Simulation summary

crystal	space group	system	theory	remark	substitution energy E_sub [eV]
Ag₂CaSe₂	P-3m1	point defect Zn(Ag), 1 in 12	HSE06	doubtful: the k-mesh, or the interpolation on it, may be too coarse	0.9
ScZrSi	P31m	Ge substituting for Si (next to 6 Sc and 3 Zr), 1 in 18	HSE06	-	-0.1
Al₃AgSc₄	Pmmm	point defect La(Sc) (next to 8 Al), 1 in 16	OFR2	doubtful: it includes the strain energy of another functional's geometry	0.8
stannite ZnCu₂GeSe₄	-	point defect Hf(Cu), 1 in 8	MACE-MPA-0+D3(BJ) (machine-learned potential)	-	-0.4
MoHfN₂	P312	point defect Bi(Mo) (site 3 of 3), 1 in 9	r2SCAN	-	5.2
NiPt₃Ti₄Ge₄	R3m	point defect Co(Ni), 1 in 4	LDA	doubtful: it includes the strain energy of another functional's geometry	0.2
VY₂PO₈	I-4m2	point defect N(P), 1 in 4	r2SCAN	-	10.7
Nb₃TiC₂Sn₂	P3m1	point defect As(Sn) (next to 6 Nb and 6 Sn), 1 in 8	HSE06	-	-0.4
K3BAs2	C2/c	Te substituting for As, 1 in 8	PBEsol	-	0.5
La2Au3ZnGa4	P-4m2	Al substituting for Ga (site 1 of 3), 1 in 16	PBEsol	-	-0.2
AlAuS₂	Ibam	point defect Cd(Al), 1 in 8	r2SCAN+D3(BJ)	-	2.2
α-B	R-3m	point defect Li(B) (6-fold site), 1 in 48	PBEsol	-	3.8
Pb3O4	P42/mbc	Lu substituting for Pb (3-fold site), 1 in 12	BEEF-vdW	doubtful: it includes the strain energy of another functional's geometry	-3.7
Cd₂MgO₃	Cmc2₁	point defect Zn(Cd), 1 in 12	r2SCAN	doubtful: it includes the strain energy of another functional's geometry	-0.8
ordered Hf₀.₈Zr₀.₂SSe	Cm	point defect Bi(Se) (site 5 of 5), 1 in 10	r2SCAN+D3(BJ)	-	2.9
ordered Mg₀.₄Cd₀.₂Zn₀.₄O	I-4m2	point defect Y(Mg), 1 in 10	BEEF-vdW	doubtful: it includes the strain energy of another functional's geometry	-1.3